Formula	Symmetry	System	Functional	Result
GaBAs2	R3m	+1.5% uniaxial strain along [0001]	PBEsol	E_strain 2.543 meV/atom; σ (uniaxial, tension positive) 3.078 GPa
ZnSiN2	R3m, no. 160	biaxial ε_∥ = -1.5%, (0001) plane	SevenNet-l3i5+D3(BJ) (machine-learned potential)	E_strain 6.085 meV/atom; mean in-plane stress (negative in compression) -6.290 GPa